{"compound": "second transition state in the aqueous cleavage of the B-O bond of BF2-OSi(OH)3 (a cluster model of borosilicate glass) by F⁻ with NH4⁺", "system": "3 further explicit waters, etchant at 1 mol/L, its parts already together, associative path; at this point: B-F forms, B-O breaks and H transfer", "method": "ωB97M-V/SMD//B3LYP-D4", "B-O Wiberg bond order (bond to the leaving group)": 0.09, "intrinsic atomic orbital charge on the central B [e]": 1.12, "intrinsic atomic orbital charge on the leaving O [e]": -0.94}